DFT results

Calculations on a neutral O interstitial in PtAu2 in P-3m1 (27-site supercell, μ_Pt at the Pt-rich limit) with MACE-MPA-0 (machine-learned potential) yield a formation energy of 0.52 eV.
Calculations on a neutral vacant O site (site 2 of 4) in Lu2Si2O7 (lutetium disilicate) in P41212 (44-atom cell, chemical potentials of the pure elements) with MACE-MPA-0 (machine-learned potential) yield a formation energy of 6.70 eV.
Calculations on a neutral H interstitial in SrAg4In8 in C2/m (26-atom cell, from the pure elements) with optB88-vdW (remark: doubtful: it includes the strain energy of another functional's geometry) yield a formation energy of 0.65 eV.
Calculations on a neutral vacant Cu site (2-fold site) in BaH2Cu3V2O10 in C2/m (36-atom cell, chemical potentials of the pure elements) with r²SCAN+D3(BJ)-ATM (remark: not the ground state) yield a formation energy of 2.63 eV.
With HSE06 hybrid DFT, we obtain for a neutral vacant Se site (site 3 of 3) in PbCd5S3Se3 in Cm (36-atom cell, chemical potentials of the pure elements) a formation energy of 2.64 eV.
Calculations on a neutral vacant Ca site in Ca2RhPt3 in R-3m (24-atom cell, chemical potentials of the pure elements) with rev-vdW-DF2 (remark: doubtful: it includes the strain energy of another functional's geometry) yield a formation energy of 3.02 eV.
Calculations on neutral Sc on the Ir site (site 3 of 3) in Sc6Ir5Pt in Cmmm (36-atom cell, chemical potentials of the pure elements) with vdW-DF2 (remark: doubtful: it includes the strain energy of another functional's geometry) yield a formation energy of 3.13 eV.
With optB88-vdW, we obtain for a neutral Nb vacancy (next to 12 Nb and 2 Ru) in Nb4Ru in P-1 (35-atom cell, Ru-rich) (remark: doubtful: it includes the strain energy of another functional's geometry) a formation energy of 2.74 eV.
Calculations on a neutral vacant Al site (next to 2 As and 2 Sb) in In2AlAsSb2 in Pm (24-atom cell, chemical potentials of the pure elements) with PET-MAD-S 1.6 (machine-learned potential) yield a formation energy of 2.88 eV.
With HSE06 hybrid DFT, we obtain for a neutral vacant Ge site (site 9 of 10) in SnGe10Si in P3m1 (48-atom cell, chemical potentials of the pure elements) (remark: doubtful: it includes the strain energy of another functional's geometry) a formation energy of 2.81 eV.
With r²SCAN+rVV10, we obtain for a neutral vacant Ta site in TaWS4 in R3m (24-atom cell, chemical potentials of the pure elements) (remark: doubtful: it includes the strain energy of another functional's geometry) a formation energy of 5.73 eV.
With r²SCAN+D3(BJ), we obtain for a neutral H interstitial in Sr3Ag2In9 in C2/m (28-atom cell, chemical potentials of the pure elements) a formation energy of 0.35 eV.
Calculations on a neutral vacant Ga site (site 2 of 3) in In2Ga5As2Sb5 in Imm2 (28-atom cell, chemical potentials of the pure elements) with r2SCAN meta-GGA (remark: doubtful) yield a formation energy of 2.88 eV.
Calculations on neutral P on the N site in Al8NP7 in P-4m2 (64-atom cell, chemical potentials of the pure elements) with WC (remark: doubtful: it includes the strain energy of another functional's geometry) yield a formation energy of 1.14 eV.
Calculations on a neutral vacant Ba site in NaBaHgBi in F-43m (32-atom cell, chemical potentials of the pure elements) with AM05 (remark: doubtful: it includes the strain energy of another functional's geometry) yield a formation energy of 3.90 eV.
With DFT (PBEsol), we obtain for a neutral O interstitial in SrScPt2Zn in I-4m2 (25-atom cell, from the pure elements) a formation energy of -2.97 eV.
With DFT (PBEsol), we obtain for a neutral vacant Ir site in Mo6IrPt in Pm-3 (32-atom cell, chemical potentials of the pure elements) a formation energy of 3.29 eV.
Calculations on a neutral vacant Sr site (next to 6 Te) in Sr4SbTe3 in Pm-3m (32-atom cell, chemical potentials of the pure elements) with DFT (PBEsol) yield a formation energy of 5.69 eV.
With DFT (PBEsol), we obtain for a neutral vacant vanadium site in GdV4Mn3O12 in Im-3 (40-atom cell, chemical potentials of the pure elements) a formation energy of 2.64 eV.
Calculations on neutral S on the Se site in Sn5S8Se2 in P-3m1 (45-atom cell, chemical potentials of the pure elements) with r²SCAN+D3(BJ) yield a formation energy of -0.32 eV.
Calculations on a neutral As vacancy in Rb2AsP2 in Fmmm (30-atom cell, from the pure elements) with HSE06 hybrid DFT yield a formation energy of 1.73 eV.
With r²SCAN+SOC, we obtain for neutral interstitial Ca in CaPt3P in I4mm (25-atom cell, chemical potentials of the pure elements) (remark: doubtful: it includes the strain energy of another functional's geometry) a formation energy of 2.53 eV.
Calculations on neutral As on the Sb site (site 5 of 6) in Ga2Al2AsSb3 in Cm (48-atom cell, chemical potentials of the pure elements) with optPBE-vdW (remark: doubtful: it includes the strain energy of another functional's geometry) yield a formation energy of -0.54 eV.
Calculations on a neutral As-on-P antisite (site 4 of 4) in Al2PAs in R3m (48-atom cell, from the pure elements) with DFT-LDA (remark: doubtful: it includes the strain energy of another functional's geometry) yield a formation energy of 0.17 eV.
Calculations on a neutral vacant Cu site in Ag5Cu2 in C2/m (35-site supercell, μ_Cu at the Cu-rich limit) with PET-OMAD-S (machine-learned potential) yield a formation energy of 0.69 eV.
With DFT-LDA, we obtain for neutral interstitial Sb in Ga3Al3As4Sb2 in P3m1 (48-atom cell, chemical potentials of the pure elements) (remark: doubtful: it includes the strain energy of another functional's geometry) a formation energy of 3.23 eV.
With r2SCAN meta-GGA, we obtain for a neutral Bi vacancy in Cs4Ag2PBi in Amm2 (32-atom cell, from the pure elements) a formation energy of 3.19 eV.
With DFT-LDA, we obtain for a neutral vacant Al site (site 4 of 5) in ZnGa3Al12 in P4/mmm (32-atom cell, chemical potentials of the pure elements) (remark: doubtful: it includes the strain energy of another functional's geometry) a formation energy of 0.29 eV.
With SevenNet-l3i5+D3(BJ) (machine-learned potential), we obtain for a neutral Al vacancy (site 2 of 2) in Al4TiGeO10 in Amm2 (48-atom cell, from the pure elements) a formation energy of 11.38 eV.
With DFT (PBEsol), we obtain for a neutral F vacancy (2-fold site) in Rb2FeF5 in P4/mmm (32-atom cell, from the pure elements) (remark: not the ground state) a formation energy of 3.79 eV.
Calculations on a neutral H interstitial in Sc2TiZnN in P4/mmm (30-atom cell, chemical potentials of the pure elements) with SevenNet-l3i5 (machine-learned potential) yield a formation energy of -0.37 eV.
Calculations on a neutral Te vacancy (site 2 of 3) in Sr2GeTe4 in Ama2 (28-atom cell, from the pure elements) with DFT (PBEsol) yield a formation energy of 1.41 eV.